Compound; Symmetry; Case; Functional; Formation energy per atom [eV atom⁻¹]
Ti2NbZn; Fm-3m, cubic; non-spin-polarized; r²SCAN; 0.0